{"compound": "fluorinated monoclinic HfO2(001), with 7.6 bridging F per nm²", "method": "PBEsol ΔSCF on r2SCAN+rVV10 geometries", "remark": "its lab check passed, but had no case like this; one of several forms of this termination; the surface is metastable, as it has a lower form; its calibration, in a metal, may not carry over", "core-level Hf 4f7/2 binding energy (interior line, about 5 Å deep, from the vacuum level, calibrated to one measured line) [eV]": 22.15}